First-principles data

When orthorhombic Pmc2₁ MgZnO2 with Ce at 2.6×10²¹ cm⁻³ on 12.5% of Zn sites (ordered alloy, periodic dopants in charge state q = 0, undoped lattice parameters from r2SCAN, w/o SOC) is calculated with HSE06 on r2SCAN geometries (remark: this method missed its lab check), the rigid-band blue shift of the absorption edge of the undoped host at the same electron density is 1.617 eV, the m*e,opt of the undoped host in the RBA at matched carrier density is 0.575 m₀ and the unscreened plasmon energy of the undoped host at matched electron density in the rigid-band approximation (RBA) is 2.52 eV.
When Te-site-doped CdTe (F-43m) with 9.0×10²⁰ Cl atoms per cm³ (6.25% of that sublattice) (neutral dopants in a periodic supercell, lattice constants fixed at the undoped r2SCAN+rVV10 values, without SOC) is calculated with HSE06 on r2SCAN geometries (remark: this method missed its lab check; the sampled k-points may miss some valleys), the optical bandgap increase of the undoped host with as many excess electrons in a homogeneous neutralizing background is 1.288 eV, the optical mass m_opt with the donors replaced by host atoms and jellium at the same free-electron count is 0.354 m₀ and the unscreened free-carrier plasma energy of the undoped crystal with as many electrons and a uniform neutralising background is 1.88 eV.